Calculated properties

V2N (P-31m), magnesium at the vanadium position (Mg_V) by r2SCAN -> Mg Bader charge 1.64 e, μ(Mg) 0 Bohr magnetons, relaxation volume 2.9 Å^3, shortest magnesium-nitrogen distance 2.05 angstrom
Pd2Si (P-62m), magnesium at the silicon position (Mg_Si), most favorable crystallographically distinct site by r2SCAN -> Mg Bader charge 1.59 e, μ(Mg) 0 Bohr magnetons, relaxation volume 5.4 Å^3, shortest magnesium-palladium distance 2.55 angstrom, shortest magnesium-silicon distance 3.28 angstrom
single interstitial Mg atom in a-W50Si20N30, relaxed from the largest voids, site-averaged by r2SCAN (remark: a learned potential made the glass) -> QTAIM charge of Mg at the equilibrium position 1.66 e, volume of the Bader basin of Mg at its resting site 4.9 Å^3, local magnetic moment of Mg in the relaxed position 0 Bohr magnetons, dNN of Mg at its relaxed site 2.13 angstrom
an extra Mg atom in hydrogenated amorphous silicon carbonitride (SiCN:H) with 21% H, charge +2, mean over cells' lowest sites by r2SCAN (remark: the glass is a bond-switching model; the guest binds to a flaw of the glass in some cells) -> net Bader charge of Mg 1.73 e, total magnetisation 0.0 Bohr magnetons
4H-SiC (P6_3mc), magnesium-carbon pair (Mg_Si–C_i), 4H polytype, charge -2, on the Si site with 4 C at 1.88 to 1.89 Å and the C site with 4 Si at 1.88 to 1.90 Å, atom: Mg with 5 C at 2.06 to 2.18 Å, part of the defect by r2SCAN -> ground-state q_Bader(Mg) 1.57 e